First-principles data

compound	space group	case	method	energy relative to the R3m structure [meV/atom]
4H-SiC	P63mc	started as P63mc (form 1)	MACE-MPA-0 (machine-learned potential)	1.40